optB88-vdW//rev-vdW-DF2 predicts that the reaction H2O2* → OOH* + H* on Mo(110) precovered with 10.7 O per nm² (1.12 nm² cell) (remark: the same calculation in rev-vdW-DF2 missed its lab check on clean surfaces' barriers; the layer has a lower arrangement that the search missed; any barrier to entering the layer is left out; only an estimate, as no saddle converged) has an ETS relative to the gas-phase reactant of 0.01 eV.